Calculated properties

PBE+SOC gives Pb2ZrNbO6 in P4/mmm (at 10 GPa) an average DOS within approximately ±0.2 eV of the Fermi level of 0.368 states/eV per atom.
LDA gives intermetallic Re$_3$Co$_5$ in Pmm2, No. 25 an average DOS within approximately ±0.2 eV of the Fermi level of 1.116 states/eV per atom, a spin polarization near the Fermi level of -8.89 % and a maximum spin magnetic moment on a single atom of 1.029 μ_B.